Within PBEsol, NbRuSr₂O₆ [I4/m, No. 87] is found to have an a of 5.577 Å, a unit-cell edge length c of 7.947 Å, a mass per unit volume of 6.250 g cm⁻³, an average nearest-neighbor distance of 2.111 Å, a min. Ru–1NN distance of 1.996 Å and a maximum first-shell bond length around ruthenium of 1.998 Å.
LaLuCu2O4 [C2/m] was studied in SevenNet-0 (machine-learned potential), where its heat of formation equals -2.40 eV/atom.
AlHf₂B₂ [Cmmm, No. 65] was studied in SevenNet-l3i5 (machine-learned potential), where its isotropic shear modulus μ (Hill approximation) equals 91.34 GPa, its Hill Young's modulus EH equals 236.2 GPa, its isotropic Poisson ratio (VRH) equals 0.293, its polycrystalline longitudinal sound velocity equals 5.554 km/s, its polycrystalline transverse sound velocity equals 3.005 km/s and its Debye temperature from elastic constants equals 421.2 K.
Within r2SCAN, zinc blende Si₀.₅Sn₀.₅ is found to have a calculated lowest direct bandgap of 0.992 eV.
Within PBEsol, Cu3PSb [P-6m2] is found to have a volume per atom of 18.4 Å³ per atom.
Within PBEsol, IrCoAl2 [Fm-3m] is found to have a volume per atom of 12.4 Å³ per atom.
Within PBEsol, Fe2Co3Ag3 [P4mm] is found to have a heat of formation of 0.25 eV/atom.
AgInSnO4 [Pmc21] was studied in SevenNet-l3i5 (machine-learned potential), where its frequency of the lowest Γ-point optical mode (negative values denote imaginary frequencies) equals -52.17 cm-1.
Mo₃Nb₂Hf₃N₈ [Pm, No. 6] (+3% [100] uniaxial strain, lateral dimensions fixed) was studied in PET-OMat-S (machine-learned potential), where its strain-induced change in total energy equals 11.73 meV/atom and its axial stress under uniaxial loading (tensile positive) equals 10.94 GPa.
InS [P-6m2, No. 187] was studied in PET-MAD-S 1.6+D3(BJ) (machine-learned potential), where its frequency of the lowest Γ-point optical mode (negative values denote imaginary frequencies) equals 21.95 cm-1.
Within r2SCAN+D3(BJ), Al₅Ag₃ [P4/mmm, No. 123] is found to have a near-Fermi-level density of states (DOS, window half-width ≈ 0.2 eV) of 0.326 states/eV per atom.
Zr₄HfC₂O₃ [R-3m, No. 166] was studied in SevenNet-0 (machine-learned potential), where its elastic tensor component C44 equals 29.13 GPa, its isotropic Poisson ratio (VRH) equals 0.398, its polycrystalline longitudinal sound velocity equals 5.633 km/s, its polycrystalline transverse sound velocity equals 2.317 km/s and its Debye temperature from elastic constants equals 335.0 K.
Within HSE06@PBE, ordered InSe₀.₅S₀.₅ [R3m, No. 160] ((0001) plane strained biaxially by -0.75%) is found to have a calculated lowest direct bandgap of 1.128 eV.
A 2D form of ordered W₀.₅Mo₀.₅O₃ (-1.6% equibiaxial in-plane strain) was studied in PBEsol (remark: doubtful), where its IP equals 8.69 eV.
Within PET-MAD-S 1.6+D3(BJ) (machine-learned potential), a sheet of InGaS2 (on the lattice of InGaSe2) is found to have a frequency of the lowest Γ-point optical mode (negative values denote imaginary frequencies) of 51.76 cm-1.
Within vdW-DF-cx, LaAu₃ [Fm-3m, No. 225] (in the Mg₃La lattice) is found to have a Fermi velocity averaged over the Fermi surface of 7.189 10⁵ m/s.
Within AM05, MnCaSSe [R3m, No. 160] (remark: not the ground state) is found to have a highest spin magnetic moment among all atomic sites of 4.420 Bohr magnetons.
Within r2SCAN+SOC, W₂HfN₃ [I4/mmm, No. 139] is found to have a heat of formation of -0.46 eV/atom.
ReSnSe₄ [P-6m2, No. 187] ((0001) plane strained biaxially by -0.8%) was studied in rev-vdW-DF2, where its calculated E_gap equals 0.00 eV.
Experimentally, In0.5Al0.5N (alloy, wurtzite, P63mc) has an optical gap of 2.56 eV (film, sputtered on sapphire, degenerate n-type 10^20-10^21 cm-3, Burstein-Moss shifted). ordered In₀.₅Al₀.₅N [R3m, No. 160] was studied in PBE0@PBE, where its calculated lowest direct bandgap equals 2.388 eV.
Ni₄CrLi₅O₁₀ [R-3m, No. 166] was studied in PBE+U, where its a equals 2.916 Å and its unit-cell edge length c equals 71.87 Å.
Within r2SCAN, AlSc₃ [P6₃/mmc, No. 194] (remark: doubtful: it includes the strain energy of another functional's geometry) is found to have a heat of formation of -0.30 eV/atom.
Pd₇Fe₃Mn₂ [Fmmm, No. 69] was studied in r2SCAN (remark: not the ground state), where its near-Fermi-level density of states (DOS, window half-width ≈ 0.4 eV) equals 0.549 states/eV per atom, its spin polarisation near the Fermi level equals -52.83 % and its highest spin magnetic moment among all atomic sites equals 4.103 Bohr magnetons.
Ga₄CdZnO₈ [F-43m, No. 216] ((001) plane strained biaxially by -3%) was studied in SevenNet-l3i5 (machine-learned potential), where its strain-induced change in total energy equals 10.66 meV/atom and its average of the two in-plane principal stresses (tension taken as positive) equals -5.120 GPa.